a-HfO2 terminated by OH at an areal density of 6.7 nm⁻², band of the Hf-O stretch of OH bonded to two Hf (one mode per cell) at the reacting site before the step O-H* + O-HfCl3* → (O)2HfCl2* + HCl (earlier: HfCl4 binds at O-H and loses Cl as HCl), 1.2 nm² cell; PBEsol (remark: such values missed their lab check in r2SCAN+rVV10; one small patch, and a learned potential made the glass; less sure, as it couples to atoms that were held); harmonic wavenumber: 534 cm-1
quartz (SiO2) (P3_221), carbon substitutional on oxygen next to lithium in an interstitial position, charge 0, spin 1/2, about C1 symmetry, nucleus: O with 2 Si at 1.60 Å, 2.79 Å from the atom with the most spin; PBEsol on HSE06 geometries; ¹⁷O isotropic hyperfine coupling constant: -2.51 MHz; ¹⁷O anisotropic HFCC A_aniso (A∥ = A_iso + 2A_aniso): -3.96 MHz; quadrupolar coupling constant χ of oxygen-17: -5.36 MHz; Voronoi spin population of the atom: 0.023 electrons
Ta4N5 (I4/m), Ni_i migration; RPBE on r2SCAN geometries (remark: not checked against measurements); Em along [001]: 4.74 eV; upper bound on the 3D migration barrier: 4.76 eV; solution energy at the highest saddle point, relative to bulk Ni: 6.94 eV
gas-phase dissociation Hf(NMe2)3(OAc)⁺ → Hf(NMe2)3⁺ + OAc; ωB97M-V//ωB97X-D3(BJ) (remark: not checked against measurements); dissociation energy at 0 K: 4.44 eV
tetragonal SrTiO3, fluorine substitutional on oxygen next to a missing titanium atom, charge -3, on the O site with 2 Ti at 1.96 Å and 4 Sr at 2.67 to 2.85 Å, atom: F with 1 Ti at 2.03 Å and 4 Sr at 2.54 to 2.79 Å, part of the defect; PBEsol ΔSCF on r2SCAN geometries (remark: such values missed their lab check, which had only other elements); F 1s core-level binding energy shift relative to substitutional F on the O site in charge state +1: -0.80 eV
Ir (Fm-3m), randomly placed Zn atoms on Ir sites, 5.8 per 100 lattice sites; r2SCAN on PBEsol geometries; approximate percentage of the projected density of states at EF on Ir atoms: 99 %; approximate percentage of the projected density of states at EF on Zn atoms: 1 %
Mo3Si (Pm-3n), Zr migration by the vacancy mechanism, on Mo's site, paired with a vacancy of Mo; RPBE on r2SCAN geometries (remark: not checked against measurements; activation energies built on it missed their lab check); Em (3D): 3.41 eV; energy of the highest solute–vacancy exchange transition state above the lowest-energy solute–vacancy pair: 3.32 eV
MoN(PF3)2_ads → MoN(PF3)_ads + PF3_ads on Mo2N(001) (β phase, Mo/N surface termination); harmonic transition-state theory on optB88-vdW//rev-vdW-DF2 (remark: the same calculation in rev-vdW-DF2 missed its lab check on barriers; the barrier may be too low, as DFT didn't follow the whole path; an earlier saddle may be higher); lg(k_fwd/s⁻¹) at 200 °C: 3.9; lg(k_fwd/s⁻¹) at 300 °C: 5.5; lg(k_fwd/s⁻¹) at 400 °C: 6.6